Task: estimate the DFT-r2SCAN result for an O atom (bonded to 2 In, 1 Ga and 1 Zn at 1.93 to 2.22 Å) in InGaZnO₄ with an amorphous structure (defect-free, melt-quenched sample 8) (remark: such values missed their lab check; a learned potential made the glass).
Answer: quadrupole coupling C_Q of ¹⁷O -2.94 MHz and field-gradient asymmetry η 0.59

Task: estimate the HSE06 on r2SCAN geometries result for an O atom (bonded to 1 In, 1 Ga and 2 Zn; 2.50 Å from the defect) at an O vacancy holding one H (charge +1; as H on metal; the missing O was bonded to 2 In, 1 Ga and 1 Zn; nearest metals In at 2.0 Å, In at 2.2 Å, Zn at 2.5 Å, Ga at 2.8 Å and Zn at 3.6 Å) in amorphous indium gallium zinc oxide with an atomic ratio of In:Ga:Zn = 5:1:3 (remark: such values missed their lab check; a learned potential made the glass; the structure isn't a minimum in HSE06).
Answer: quadrupole coupling C_Q of ¹⁷O -3.40 MHz

Task: estimate the LAK on r2SCAN geometries result for an O atom (bonded to 3 Ga; 3.15 Å from the defect) at an O vacancy (charge 0; the missing O was bonded to 3 Ga; nearest metals Ga at 1.1 Å, Ga at 1.7 Å, Ga at 2.6 Å, Ga at 3.1 Å and Ga at 3.5 Å) in Ga₂O₃ with an amorphous structure (remark: such values missed their lab check; a learned potential made the glass).
Answer: quadrupole coupling C_Q of ¹⁷O 5.85 MHz

Task: estimate the DFT-r2SCAN result for an O atom (bonded to 2 In and 1 Ga at 1.86 to 2.22 Å) in amorphous In-Ga oxide (In:Ga = 1:1) (defect-free, quenched sample 4) (remark: such values missed their lab check; a learned potential made the glass).
Answer: quadrupole coupling C_Q of ¹⁷O 2.89 MHz and field-gradient asymmetry η 0.76

Task: estimate the HSE06 on r2SCAN geometries result for an O atom (bonded to 1 In and 2 Ga at 1.82 to 2.27 Å) in amorphous In-Ga-Zn oxide (In:Ga:Zn = 3:1:2) (defect-free, quenched sample 4) (remark: such values missed their lab check; a learned potential made the glass).
Answer: quadrupole coupling C_Q of ¹⁷O 4.93 MHz

Q: What does DFT-r2SCAN give for an O atom (bonded to 1 Ga and 2 Zn; 3.14 Å from the defect) at an O vacancy (charge 0; the missing O was bonded to 1 In, 2 Ga and 1 Zn; nearest metals Ga at 1.6 Å, Ga at 1.7 Å, Zn at 1.8 Å, In at 2.8 Å and Ga at 3.2 Å) in amorphous indium gallium zinc oxide with an atomic ratio of In:Ga:Zn = 1:3:6 (remark: such values missed their lab check; a learned potential made the glass)?
A: The quadrupole coupling C_Q of ¹⁷O is 5.37 MHz and the field-gradient asymmetry η is 0.79.

Q: What does DFT-r2SCAN give for an O atom (neighbours Ga at 1.87 Å (which has 4 O), Ga at 1.91 Å (4 O), Ga at 1.93 Å (4 O); 1.81 Å from the defect) at an O vacancy (charge +2; the missing O was bonded to 2 Ga and 2 Zn; nearest metals Ga at 2.2 Å, Ga at 2.4 Å, Zn at 2.5 Å, Zn at 2.7 Å and Ga at 3.0 Å) in non-crystalline Ga-Zn oxide of metal composition Ga:Zn = 5:1 (remark: such values missed their lab check; a learned potential made the glass; includes a lasting rearrangement of the glass)?
A: The quadrupole coupling C_Q of ¹⁷O is 4.10 MHz and the field-gradient asymmetry η is 0.76.

Task: estimate the LAK on r2SCAN geometries result for an O atom (bonded to 1 Ga and 2 Zn; 2.97 Å from the defect) at an O vacancy holding two H (charge 0; as two H on metals; the missing O was bonded to 1 Ga and 3 Zn; nearest metals Zn at 1.6 Å, Ga at 1.9 Å, Zn at 1.9 Å, Zn at 3.0 Å and Zn at 3.2 Å) in non-crystalline Ga-Zn oxide of metal composition Ga:Zn = 1:2 (remark: such values missed their lab check; a learned potential made the glass; the sign means little, as η is near 1).
Answer: quadrupole coupling C_Q of ¹⁷O 4.38 MHz

Q: What does HSE06 on r2SCAN geometries give for an O atom (bonded to 3 In and 1 Zn at 2.00 to 2.44 Å) in amorphous In-Ga-Zn oxide (In:Ga:Zn = 2:1:1) (defect-free, quenched sample 4) (remark: such values missed their lab check; a learned potential made the glass)?
A: The quadrupole coupling C_Q of ¹⁷O is -2.70 MHz.

Q: What does HSE06 on r2SCAN geometries give for an O atom (bonded to 1 In and 3 Zn at 2.00 to 2.08 Å) in non-crystalline In-Zn oxide of metal composition In:Zn = 1:1 (defect-free, melt-quenched sample 4) (remark: such values missed their lab check; a learned potential made the glass)?
A: The quadrupole coupling C_Q of ¹⁷O is 3.58 MHz.

Task: estimate the DFT-r2SCAN result for an O atom (bonded to 3 In; 2.53 Å from the defect) at interstitial H (charge -1; as H on metal; nearest metals In at 1.9 Å, In at 2.2 Å, In at 2.5 Å, In at 2.6 Å and Zn at 3.2 Å) in amorphous indium gallium zinc oxide with an atomic ratio of In:Ga:Zn = 4:1:1 (remark: such values missed their lab check; a learned potential made the glass; usually not the lowest form at this charge; includes a lasting rearrangement of the glass).
Answer: quadrupole coupling C_Q of ¹⁷O 4.52 MHz and field-gradient asymmetry η 0.43

Q: What does HSE06 on r2SCAN geometries give for an O atom (bonded to 3 In; to 3 In and 1 Zn without the defect; 2.57 Å from the defect) at an O vacancy (charge +2; the missing O was bonded to 1 In, 1 Ga and 2 Zn; nearest metals Zn at 2.1 Å, In at 2.5 Å, Ga at 2.6 Å, Zn at 2.7 Å and Zn at 3.5 Å) in amorphous In-Ga-Zn oxide (In:Ga:Zn = 4:2:3) (remark: such values missed their lab check; a learned potential made the glass; includes a lasting rearrangement of the glass)?
A: The quadrupole coupling C_Q of ¹⁷O is 4.88 MHz.

Q: What does DFT-r2SCAN give for an O atom (bonded to 1 In and 3 Zn; 3.58 Å from the defect) at an O vacancy (charge +2; the missing O was bonded to 4 Zn; nearest metals Zn at 2.4 Å, Zn at 2.5 Å, Zn at 2.5 Å, Zn at 2.6 Å and Zn at 2.8 Å) in non-crystalline In-Zn oxide of metal composition In:Zn = 1:3 (remark: such values missed their lab check; a learned potential made the glass)?
A: The quadrupole coupling C_Q of ¹⁷O is 3.01 MHz and the field-gradient asymmetry η is 0.43.

Task: estimate the HSE06 on r2SCAN geometries result for an O atom (bonded to 1 In and 2 Ga; 3.68 Å from the defect) at interstitial H (charge -1; as a hydroxyl; nearest metals In at 2.6 Å, In at 2.8 Å, Ga at 2.9 Å, Ga at 3.0 Å and Ga at 3.4 Å) in amorphous In-Ga oxide (In:Ga = 1:2) (remark: such values missed their lab check; a learned potential made the glass; metals trap two of the electrons, and in HSE06 such forms are almost never as stable as charge +1).
Answer: quadrupole coupling C_Q of ¹⁷O 4.76 MHz

Q: What does HSE06 on r2SCAN geometries give for an O atom (bonded to 2 Ga and 1 Zn; 3.34 Å from the defect) at an O vacancy holding one H (charge -1; as H on metal; the missing O was bonded to 3 In and 1 Ga; nearest metals Ga at 2.3 Å, In at 2.3 Å, In at 2.4 Å, In at 2.5 Å and Zn at 3.1 Å) in amorphous In-Ga-Zn oxide (In:Ga:Zn = 1:2:1) (remark: such values missed their lab check; a learned potential made the glass; it may ionize in a larger cell; metals trap two of the electrons, and in HSE06 such forms are almost never as stable as charge +1; includes a lasting rearrangement of the glass)?
A: The quadrupole coupling C_Q of ¹⁷O is 5.53 MHz.

Q: What does HSE06 on r2SCAN geometries give for an O atom (neighbours Ga at 1.83 Å (which has 4 O), Ga at 1.86 Å (3 O), In at 2.21 Å (6 O); 2.3 Å from the defect) at an O vacancy (charge 0; the missing O was bonded to 3 Ga; nearest metals Ga at 1.6 Å, Ga at 1.7 Å, Ga at 2.4 Å, Ga at 2.8 Å and Ga at 3.2 Å) in amorphous indium gallium zinc oxide with an atomic ratio of In:Ga:Zn = 1:4:1 (remark: such values missed their lab check; a learned potential made the glass)?
A: The quadrupole coupling C_Q of ¹⁷O is 7.29 MHz and the field-gradient asymmetry η is 0.26.